Computed values

- Cu8In3Sn in Cm, no. 8, point defect Vac_In^{0} (next to 12 Cu and 4 In), 36-atom supercell: DFT-HSE06 D(E) averaged from about 0.4 eV below to about 0.4 eV above E_F 0.240 states/eV per atom
- Lu2Pt in Pnma, (010) surface, 9.2 Å film: DFT-HSE06 D(E) averaged from about 0.2 eV below to about 0.2 eV above E_F 0.663 states/eV per atom
- 4Hb-tantalum diselenide in P6_3/mmc, no. 194, point defect Au_Ta (site 2 of 2), 1 of 12 replaced: HSE06+D3(BJ) D(E) averaged from about 0.4 eV below to about 0.4 eV above E_F 0.429 states/eV per atom
- Ca2MnBr6, point defect Vac_Ca^{0} in a sheet, 27 atoms per supercell, pure elements as reference: DFT-PBEsol formation enthalpy 6.1 eV